According to r2SCAN meta-GGA, SnCo3Si [No. 26] has a theoretical density of 8.19 g/cm^3, an energy relative to the most stable decomposition products of 60 meV atom⁻¹, a cohesive energy per atom of 4.55 eV/atom and a DOS(E_F) of 0.45 per eV per atom. According to r2SCAN+rVV10, boron oxide (B2O3) [No. 173] has a ΔH_f of -2.48 eV/atom. When B2O3 (hexagonal, P3121) is measured, the formation enthalpy is -2.6383 eV/atom (298 K). According to r2SCAN meta-GGA, platinum monoboride (PtB) [No. 194] has a theoretical density of 15.54 g/cm^3, an energy relative to the most stable decomposition products of 280 meV atom⁻¹, a cohesive energy per atom of 5.87 eV/atom and a DOS(E_F) of 0.43 per eV per atom. In the lab, PtB (P63/mmc) shows a density of 17.25 g/cm³ (hexagonal, theoretical density from lattice). According to r2SCAN meta-GGA, BCN [No. 10] has a theoretical density of 3.49 g/cm^3 and an energy relative to the most stable decomposition products of 239 meV atom⁻¹. When BCN (hexagonal) is measured, the density is 2.257 g/cm³ (powder, X-ray density, sample 1 of 3, X-ray diffraction). According to DFT (PBEsol), In3Pd2Co [No. 164] has a V/N of 16.4 Å³ per atom. According to r2SCAN+rVV10, Pt3Se2 [No. 65] has a ΔH_f of -0.22 eV/atom. According to HSE06 hybrid DFT, NiAs-type manganese selenide has a max. atomic moment of 4.47 μ_B, a spontaneous magnetization of 0.00 T and a FM stabilisation energy against the most favourable competing order of -122 meV per magnetic atom. At the r2SCAN+U level, FeVB2O6 [No. 148] shows a theoretical density of 4.14 g/cm^3 and an energy relative to the most stable decomposition products of 0 meV atom⁻¹. According to r2SCAN meta-GGA, InCuBa2S4 [No. 115] has a net magnetization of 0.00 μB/atom. At the r2SCAN meta-GGA level, Ir2ZnMgBa4O12 [No. 11] shows a V/N of 13.8 Å³ per atom. According to r2SCAN meta-GGA, PtCu2Si [No. 59] has a V/N of 12.6 Å³ per atom. According to r2SCAN meta-GGA, Al4FeZr [No. 63] has a ΔH_f of -0.29 eV/atom. At the r2SCAN meta-GGA level, RaRbAs [No. 194] shows a theoretical density of 5.74 g/cm^3, an energy relative to the most stable decomposition products of 14 meV atom⁻¹ and a cohesive energy per atom of 2.56 eV/atom. At the r2SCAN+rVV10 level, MoNbO5F [No. 6] shows a ΔH_f of -2.55 eV/atom. According to r2SCAN meta-GGA, Ni3Ta5Ba [No. 12] has a ΔH_f of -0.12 eV/atom. According to HSE06 hybrid DFT, Sr2FeRuO6 [P1] has a computed smallest direct band-gap energy E_g,dir of 2.39 eV. According to r2SCAN meta-GGA, MnErSi [No. 129] has a V/N of 18.7 Å³ per atom. At the r2SCAN meta-GGA level, NiBaTe3 [No. 63] shows a net magnetization of 0.00 μB/atom. According to r2SCAN meta-GGA, Ti4O3N2 [P4/mmm] has a theoretical density of 4.58 g/cm^3, an energy relative to the most stable decomposition products of 281 meV atom⁻¹, a cohesive energy per atom of 6.43 eV/atom and a DOS(E_F) of 0.38 per eV per atom. According to r2SCAN+rVV10, V2TaZrSe6 [No. 173] has a ΔH_f of -1.17 eV/atom. At the r2SCAN meta-GGA level, triuranium silicide (U3Si) [No. 194] shows a max. atomic moment of 0.78 μ_B, a spontaneous magnetization of 0.00 T, a magnitude of the spin polarisation P at the Fermi energy of 0.00 % and a FM stabilisation energy against the most favourable competing order of -5 meV per magnetic atom. At the r2SCAN meta-GGA level, SnCrS2 [No. 166] shows a theoretical density of 4.66 g/cm^3, an energy relative to the most stable decomposition products of 37 meV atom⁻¹, a cohesive energy per atom of 3.88 eV/atom and a DOS(E_F) of 0.19 per eV per atom. According to r2SCAN+DMFT at 600 K with U = 3 eV, paramagnetic, TcBaO3 [No. 221] (u: 3.0, double counting: following, bands: r2scan, kelvin: 600) has a maximum single-axis long-lived local moment of the paramagnetic phase from DMFT of 2.34 μ_B and a maximum instantaneous local moment along a single axis (DMFT) of 2.64 μ_B. At the r2SCAN+rVV10 level, RuScAu2O6 [No. 74] shows a computed electronic band gap of 0.00 eV.